PET-MAD-S 1.6 (machine-learned potential) run on NaTlGeF6 in F-43m, cubic finished: average volume per atom = 15.7 A^3/atom